Computed values

Calculations on the band of the C-H stretch of CH3 bonded to N (mixed with the antisymmetric C-H stretch of CH3 bonded to N; the 2nd highest in wavenumber of 3 such; 3 modes per cell) at the reacting site after the step N-H* + Hf(NMe2)4 → N-Hf(NMe2)3* + HNMe2 on β-Si3N4(0001) with 6.0 NH2 and 6.0 NH per nm² (1.5 nm² cell) with r²SCAN+rVV10 (remark: such values missed their lab check in r2SCAN+rVV10; the product may have lower forms) yield a minimum harmonic wavenumber among the band's modes of 2945 cm-1 and a harmonic frequency ω of the band's highest-frequency mode of 2955 cm-1.

With DFT (PBEsol), we obtain for La-substituted wurtzite Al0.75Sc0.25N (8.33% cation-site substitution) ((0001) film at +3% biaxial strain, one quasi-random Al32Sc12La4N48 cell, single domain) (remark: the same calculation in r2SCAN+rVV10 missed its lab check) a piezoelectric charge constant d33,f of a clamped film, perpendicular to the film plane of 22.27 pm/V.